{"formula": "Sn2Ge3Se5", "sg": "C2/m", "case": "+2% biaxial strain in the (001) plane", "xc": "rev-vdW-DF2", "energy relative to the unstrained structure [meV/atom]": 6.480, "⟨σ_∥⟩ (tension positive) [GPa]": 1.986}
{"formula": "Hf5ZrCN5", "sg": "Cm", "case": "under uniaxial strain of -0.8% in the [001] direction", "xc": "PET-OMat-S (machine-learned potential)", "energy relative to the unstrained structure [meV/atom]": 0.807, "uniaxial tensile stress (negative in compression) [GPa]": -2.725}
{"formula": "NbWTi2O8", "sg": "Cm", "case": "(001) plane strained biaxially by +1%", "xc": "CHGNet 0.3.0 (machine-learned potential)", "energy relative to the unstrained structure [meV/atom]": 1.644, "⟨σ_∥⟩ (tension positive) [GPa]": 1.924}
{"formula": "C", "sg": "Fd-3m", "case": "-3% biaxial strain in the (001) plane", "xc": "MEAM (force field)", "energy relative to the unstrained structure [meV/atom]": 20.12, "⟨σ_∥⟩ (tension positive) [GPa]": -19.39}
{"formula": "K2Sb2Al2O7", "sg": "P-3m1", "case": "+1.2% shear deformation between [1-100] and [0001]", "xc": "DFT-PBEsol", "energy relative to the unstrained structure [meV/atom]": 0.065, "shearing stress [GPa]": 0.105}
{"formula": "HfSnS2Se2", "case": "two-dimensional crystal, strained +3% along both in-plane axes", "xc": "DFT-PBEsol", "energy relative to the unstrained structure [meV/atom]": 17.33, "mean in-plane 2D stress (positive = tensile) [N/m]": 2.249}
{"formula": "hexagonal CsMgCl3", "case": "-3.6% biaxial strain in (0001), no Poisson relaxation", "xc": "SevenNet-l3i5 (machine-learned potential)", "energy relative to the unstrained structure [meV/atom]": 9.490, "⟨σ_∥⟩ (tension positive) [GPa]": -1.567}
{"formula": "HfGeSi4N8", "sg": "R3m", "case": "-3% biaxial strain in (10-10), no Poisson relaxation", "xc": "PET-OMAD-S (machine-learned potential)", "energy relative to the unstrained structure [meV/atom]": 36.66, "⟨σ_∥⟩ (tension positive) [GPa]": -22.35}
{"formula": "HfS3", "case": "two-dimensional crystal, strained +2.4% along both in-plane axes", "xc": "DFT (r2SCAN)", "remark": "doubtful", "energy relative to the unstrained structure [meV/atom]": 10.58}
{"formula": "SnGeSi2O8", "sg": "C2", "case": "(001) plane strained biaxially by +1.2%", "xc": "MACE-MPA-0 (machine-learned potential)", "energy relative to the unstrained structure [meV/atom]": 0.711, "⟨σ_∥⟩ (tension positive) [GPa]": 0.580}
{"formula": "HfTi4C2N3", "sg": "R3m", "case": "-0.5% biaxial strain in the (0001) plane", "xc": "GFN1-xTB (tight binding)", "energy relative to the unstrained structure [meV/atom]": 0.471, "⟨σ_∥⟩ (tension positive) [GPa]": -2.258}
{"formula": "SrPbTiSnO6", "sg": "Pmm2", "case": "(001) plane strained biaxially by +3%", "xc": "DFT (LDA)", "remark": "doubtful", "energy relative to the unstrained structure [meV/atom]": 21.51}